First-principles data

When the (110) surface of B14Se5 in Cm is calculated with r2SCAN+rVV10 (remark: may be polar), the surface energy is 1.51 J/m2. When the (001) surface plane of B2Fe2Y in I4/mmm is calculated with DFT (PBEsol), the surface energy is 2.05 J/m2. We ran r2SCAN meta-GGA on the (11-23) surface plane of Mn3Nb2Si in P63/mmc and found that its surface energy is 2.48 J/m2. When the (210) surface of Nb3Pd in Pm-3n is calculated with r2SCAN meta-GGA, the surface energy is 2.49 J/m2. When the (0001) surface plane of CoIr in P63/mmc is calculated with r2SCAN meta-GGA, the surface energy is 2.20 J/m2. When the (2-1-12) surface plane of Cr2MnTe6V in P-31c is calculated with r2SCAN meta-GGA, the surface energy is 0.47 J/m2. We ran r2SCAN meta-GGA on the (331) surface plane of Cu4MgY in F-43m and found that its surface energy is 1.50 J/m2. We ran r2SCAN meta-GGA on the (101) surface plane of AlIrMn in I4/mmm and found that its surface energy is 2.09 J/m2.